{"formula": "siderite (iron carbonate)", "sg": "R-3c", "xc": "HSE06", "lattice constant a [Å]": 4.691, "lattice constant c [Å]": 15.465, "observed": "a = 4.72, c = 15.46 Å (siderite)"}
{"formula": "Heusler Co2MnSi", "sg": "Fm-3m", "xc": "vdW-DF3-opt2", "spin moment of Co [μB]": 1.07, "spin moment of Mn [μB]": 2.87, "observed": "ordered moment = 0.75 μB (Heusler, for Co), ordered moment = 3.6 μB (L21, for Mn)"}